isolated Rh adatom at the A-type step (square microfacet) of Ni(111) | transition-state theory on RPBE (remark: the same calculation in r2SCAN+rVV10 missed its lab check on barriers; only a scale, as the barrier is under 3 kT) | terrace diffusion hop rate per path at 25 °C: 4.3e+11 s⁻¹ | terrace diffusion hop rate per path at 100 °C: 5.8e+11 s⁻¹ | terrace diffusion hop rate per path at 250 °C: 8.1e+11 s⁻¹ | terrace diffusion hop rate per path at 400 °C: 9.8e+11 s⁻¹